Computed values

Task: estimate the transition-state theory on r²SCAN+rVV10 result for tetrakis(dimethylamido)zirconium adsorbed on a full inhibitor layer of acetic acid (bound by AcOH → C2H3O2* + ½ H2; 7.4 per nm²) on clean tungsten (110) surface (surface cell area 1.48 nm², p = 10 Pa) (remark: not checked against measurements; with estimated vibrations).
Answer: base-10 logarithm of the equilibrium fractional coverage of the intact adsorbate at 250 °C, without reactions -10.0

Task: estimate the transition-state theory on HSE06-D3(BJ)//r²SCAN+rVV10 result for dimethylbis(methylcyclopentadienyl)hafnium adsorbed on a full inhibitor layer of acetic acid (bound by AcOH + OH* → C2H3O2* + H2O; 3.4 per nm²) on amorphous SiO2 surface bearing 4.1 OH groups per nm² (surface cell area 1.45 nm², p = 10 Pa) (remark: not checked against measurements; one patch of a glass that a learned potential made; the slab has a lower form; with estimated vibrations).
Answer: base-10 logarithm of the equilibrium fractional coverage of the intact adsorbate at 250 °C, without reactions -6.2

Q: What does transition-state theory on ωB97M-V//r²SCAN+rVV10 give for bis(cyclopentadienyl)dimethylhafnium adsorbed on a full inhibitor layer of aniline (bound by aniline + OH* → C6H6N* + H2O; 4.2 per nm²) on amorphous HfO2 surface bearing 6.7 OH groups per nm² (surface cell area 1.19 nm², p = 10 Pa) (remark: not checked against measurements; one patch of a glass that a learned potential made; with estimated vibrations)?
A: The base-10 logarithm of the equilibrium fractional coverage of the intact adsorbate at 250 °C, without reactions is -7.0.

Task: estimate the transition-state theory on HSE06-D3(BJ)//r²SCAN+rVV10 result for H2 adsorbed on a full inhibitor layer of benzotriazole (bound by benzotriazole + NH2* → C6H4N3* + NH3; 3.4 per nm²) on amorphous Si3N4 with 4.3×10¹⁴ cm⁻² NH2 and 4.3×10¹⁴ cm⁻² NH (surface cell area 1.16 nm², p = 10 Pa) (remark: r2SCAN+rVV10 missed its lab check on layers' densities and losses; one patch of a glass that a learned potential made; the slab has a lower form).
Answer: base-10 logarithm of the equilibrium fractional coverage of the intact adsorbate at 250 °C, without reactions -7.2

Q: What does transition-state theory on rev-vdW-DF2//r²SCAN+rVV10 give for bis(cyclopentadienyl)dihydridomolybdenum adsorbed on a full inhibitor layer of butanethiol (bound by BuSH → C4H9S* + ½ H2; 5.9 per nm²), less one molecule per cell, on clean molybdenum (110) surface (surface cell area 1.54 nm², p = 10 Pa) (remark: not checked against measurements; with estimated vibrations)?
A: The base-10 logarithm of the equilibrium fractional coverage of the intact adsorbate at 250 °C, without reactions is -9.3.

Q: What does transition-state theory on r²SCAN+rVV10 give for benzotriazole adsorbed on clean ruthenium (0001) surface (surface cell area 1.01 nm², p = 10 Pa)?
A: The base-10 logarithm of the equilibrium fractional coverage of the intact adsorbate at 250 °C, without reactions is 0.0.

Q: What does transition-state theory on rev-vdW-DF2//r²SCAN+rVV10 give for C6H6 adsorbed on clean TiN (100) facet (surface cell area 1.16 nm², p = 10 Pa) (remark: not checked against measurements)?
A: The base-10 logarithm of the equilibrium fractional coverage of the intact adsorbate at 250 °C, without reactions is -5.7.

Task: estimate the transition-state theory on ωB97M-V//r²SCAN+rVV10 result for 1-hexene adsorbed on amorphous Al2O3 surface bearing 7.2 OH groups per nm² (surface cell area 1.11 nm², p = 10 Pa) (remark: not checked against measurements; one patch of a glass that a learned potential made; the slab has a lower form).
Answer: base-10 logarithm of the equilibrium fractional coverage of the intact adsorbate at 250 °C, without reactions -5.9